First-principles data

1. a-Tb₀.₉Sc₀.₁O₁.₅ in contact with 4H-SiC: r2SCAN with hybrid band edges (remark: a learned potential made the glass; 4f levels left out) hole barrier 2.562 eV